Simulation summary

According to r²SCAN+D3(BJ), hafnium zirconium tantalum selenide (HfZrTaSe$_{6}$) [Cm] has a density of 7.081 g/cm³, a mean distance to the nearest neighbour of 2.625 Å, a lattice constant a of 13.97 Å, a lattice constant b of 3.658 Å, a lattice constant c of 8.882 Å and a β of the conventional cell of 107.2 °. At the r2SCAN level, Al$_{3}$InP$_{3}$Sb [Pmm2] (under uniaxial strain of +2% in the [001] direction) shows a lattice constant a of 4.038 Å, a lattice constant b of 4.039 Å, a lattice constant c of 11.74 Å, a density of 3.558 g/cm³, a mean distance to the nearest neighbour of 2.454 Å and a shortest distance from Al to its first shell of neighbours of 2.403 Å. According to HSE06+D3(BJ), C$_{11}$H$_{20}$N$_{2}$S$_{3}$ [P1] has a calculated smallest direct gap of 3.483 eV. According to r2SCAN, CN$_{4}$Si$_{2}$ [Aea2] ((010) plane strained biaxially by -3%) has a mean electron mass of 0.86 m_e. According to HSE06, CoCuAl [I4mm] (at 8 GPa) has a volume of 11.1 Å³/atom. At the MACE-MPA-0 (machine-learned potential) level, intermetallic Cr$_{4}$Ru [I4/m] shows a shear modulus (Hill average) of 104.4 GPa, a Young's modulus (Hill average) of 268.4 GPa, an elastic constant C11 of 345.1 GPa, an elastic constant C12 of 144.7 GPa, an elastic constant C13 of 132.8 GPa and an elastic constant C33 of 364.1 GPa. At the r2SCAN level, lithium vanadium ruthenium silicide (LiVRuSi) [F$\bar{4}$3m] (fixed LiTaRuSi cell) shows a shear modulus (Hill average) of 75.11 GPa, a Young's modulus (Hill average) of 187.6 GPa, an elastic constant C11 of 189.3 GPa, an elastic constant C12 of 92.02 GPa and an elastic constant C44 of 100.5 GPa. According to HSE06, Sr2HgAsSb [Cmc21] (-0.5% biaxial strain in the (001) plane) has a calculated smallest direct gap of 0.471 eV, an energy relative to the unstrained cell of 0.109 meV/atom and a mean in-plane stress, positive in tension of -0.450 GPa. At the SOGGA level, RuWPtAl [F-43m] shows a volume of 14.5 Å³/atom. At the BEEF-vdW level, Cu$_{2}$S$_{2}$Se$_{2}$TiZn [Fmm2] shows a calculated band gap of 0.39 eV. At the HSE06 level, BaCu$_{2}$Se$_{4}$Si [I222] (under uniaxial strain of +0.8% in the [100] direction) shows a volume of 25.5 Å³/atom. At the vdW-DF2 level, niobium telluride (Nb$_{3}$Te$_{2}$) [I4/mmm] (under uniaxial strain of -1.5% in the [110] direction) shows a density of states within about 0.2 eV of the Fermi level of 0.477 states/eV per atom. At the mTASK level, intermetallic CoPdAu$_{2}$In [P3m1] shows a calculated band gap of 0.00 eV. According to r2SCAN, intermetallic FeIn$_{4}$ [Im$\bar{3}$m] has a density of states within about 0.2 eV of the Fermi level of 0.726 states/eV per atom. At the GFN1-xTB (tight binding) level, indium gallium nitride (In$_{2}$Ga$_{5}$N$_{7}$) [R3m] shows a lowest optical phonon at the zone centre (negative if imaginary) of 39.62 cm⁻¹. At the LDA level, Li$_{5}$O$_{4}$Sb [C2/m] shows a density of states within about 0.2 eV of the Fermi level of 0.287 states/eV per atom. According to PET-MAD-S 1.6 (machine-learned potential), intermetallic HfTaZr [Imma] has a shear modulus (Hill average) of 42.41 GPa, a Young's modulus (Hill average) of 111.3 GPa, an energy relative to the P3m1 structure of 74.29 meV/atom, a Poisson's ratio (Hill average) of 0.312, a longitudinal speed of sound in a polycrystal of 3.669 km/s and a transverse speed of sound in a polycrystal of 1.917 km/s. At the r2SCAN level, SrLa2Al2Ge4 [P1] (Cm order) shows a lattice constant a of 4.275 Å, a lattice constant b of 6.328 Å, a lattice constant c of 8.904 Å, a density of 5.571 g/cm³ and a mean distance to the nearest neighbour of 2.730 Å. According to TM, SSe$_{5}$Ti$_{2}$V [P3m1] (fixed Hf$_{2}$VSSe$_{5}$ cell) has a net moment of 0.12 μB/atom. According to HSE03, intermetallic CoNi$_{5}$ [P4/mmm] (biaxially strained by +1.5% in the (001) plane, cell otherwise fixed) has a density of states within about 0.2 eV of the Fermi level of 0.495 states/eV per atom, a spin polarisation near the Fermi level of -59.97 % and a largest spin moment on one atom of 2.160 μB. At the PBEsol level, Fe2CoPt8 [C2/m] shows a density of states within about 0.4 eV of the Fermi level of 0.918 states/eV per atom, a spin polarisation near the Fermi level of -16.04 % and a largest spin moment on one atom of 3.047 μB. At the HSE06 level, InO$_{8}$P$_{2}$Sb [C2/m] (remark: doubtful: two programs disagree under PBEsol) shows a calculated band gap of 3.47 eV. According to SG4, PtTiNb2S8 [P3m1] (at 4.5 GPa) has a calculated band gap of 0.00 eV. According to LAK, orthorhombic Bi2Se3 [Pnma] has a hole mass (harmonic mean over directions) of 0.899 m_e. Measurements on Bi2Se3 (R-3m) find a hole mass of 0.125 m_e. According to PBEsol, molybdenum cobalt silicide (Mo$_{2}$Co$_{3}$Si$_{4}$) [Imm2] ((001) plane strained biaxially by +2.4%) has a density of states within about 0.2 eV of the Fermi level of 0.760 states/eV per atom, an energy relative to the unstrained cell of 15.85 meV/atom and a mean in-plane stress, positive in tension of 7.783 GPa. According to HSE06, SrPbZnSb2 [Cmc21] has a density of states within about 0.2 eV of the Fermi level of 0.038 states/eV per atom. At the MACE-MPA-0 (machine-learned potential) level, intermetallic Ag$_{5}$Pt$_{4}$Ni [Pmmm] shows a lowest optical phonon at the zone centre (negative if imaginary) of 19.72 cm⁻¹. According to PBEsol, Li$_{4}$S$_{6}$SiSn [P1] has an onset of strong absorption (10 per μm) of 2.767 eV, a reflectance at 589 nm of 19.36 %, a refractive index at 589 nm of 2.572, an extinction coefficient at 589 nm of 0.000, a refractive index at 193 nm of 2.301 and an extinction coefficient at 193 nm of 1.503. According to HSE06, Mo$_{3}$P$_{6}$Sb$_{2}$W [Cm] (remark: doubtful: it includes the strain energy of another functional's geometry) has an energy of formation of -0.35 eV/atom. At the r2SCAN level, FNb$_{2}$O$_{7}$Sb [Cmmm] ((001) plane strained biaxially by -3%) shows a volume of 11.3 Å³/atom. At the PBEsol level, BaGe$_{2}$Se$_{4}$Sr [P2/m] (fixed BaSrSn$_{2}$Se$_{4}$ cell) shows a mean electron mass of 0.22 m_e. At the OFR2 level, CO$_{2}$ phase III (8 GPa) shows a hole mass (harmonic mean over directions) of 2.052 m_e.